formula & symmetry & system & functional & remark & result & observed \\
\hline
ferroelectric orthorhombic hafnia(100) surface & - & 10.4 Å thick & DFT (LDA) & - & electron affinity 3.38 eV & HfO2 (phase not stated): electron affinity 2.7 eV \\
MoRe3S4Te4 & R3m & Br substituting for S (next to 3 Re), 1 in 8 & DFT (r2SCAN) & - & a 7.174 angstrom; lattice parameter c 17.78 angstrom; average of the 3 shortest interatomic distances from the doping site 2.518 angstrom; ΔV$_{atom}$/V$_{atom}$ 0.589 % & - \\
WSSe & R3m & sheet, 2 layers & LAK & doubtful & average electron effective mass 0.35 m_e & - \\
In$_2$AlGaAs$_3$Sb & Pm, no. 6 & - & PET-MAD-S 1.6 (machine-learned potential) & - & bulk modulus B 57 GPa & - \\
MoSi3C4 & Cm & - & DFT (PBE) & - & electronic DOS in a window of about ±0.4 eV centered on the Fermi energy 0.233 states/eV per atom & - \\
La2Co2O3Se2 & I4/mmm & (100) surface, 6.0 Å film & DFT (PBEsol) & not the ground state & γ$_{surf}$ 0.89 J m-2 & - \\
Sn2S3Se & Cm & - & rev-vdW-DF2 & doubtful & directionally averaged hole effective mass (harmonic mean) 0.544 m_e & - \\
ScGe$_2$SbS$_5$ & P3m1, no. 156 & atomically thin sheet, 2 monolayers & rev-vdW-DF2 & doubtful & WF 6.60 eV & - \\
HfPtSi$_2$(010) surface & Pmc2$_1$, no. 26 & 20.4 Å thick & DFT (PBE) & - & γ$_{surf}$ 2.41 J m-2 & - \\
rhombohedral molybdenum diselenide & - & atomically thin sheet, 4 monolayers & rVV10 & doubtful & electron affinity 4.31 eV & - \\
potassium trifluorozincate fluoroperovskite & - & - & vdW-DF-C09 & doubtful & directionally averaged hole effective mass (harmonic mean) 1.101 m_e & - \\
In$_2$GaB$_3$N$_3$P$_3$ & P31m, no. 157 & - & DFT (PBE) & - & formation enthalpy -0.21 eV per atom & - \\